{"compound": "monoclinic tantalum trichloride", "space_group": "#12", "method": "r²SCANh", "site-resolved spin magnetic moment of Ta [μB]": 0.00}
{"compound": "hexagonal TaMn2", "space_group": "#194", "method": "LDA", "site-resolved spin magnetic moment of Ta [μB]": 0.00, "site-resolved spin magnetic moment of Mn [μB]": 0.00}